r²SCAN gives Hf2Te (C2/m) a density of 10.18 g/cm³, an energy above competing phases of 26 meV/atom, a cohesive energy of 5.55 eV/atom and a states at Fermi level of 0.59 per eV per atom.

r²SCAN gives TaNb2O6 (#14) a density of 7.30 g/cm³, an energy above competing phases of 38 meV/atom and a cohesive energy of 7.02 eV/atom.

r²SCAN+rVV10 predicts that Ba2MnPt2 (#164) has a formation energy of -0.64 eV/atom.

HSE06 predicts that GeSi8 (P21/m) has a computed band gap of 1.21 eV.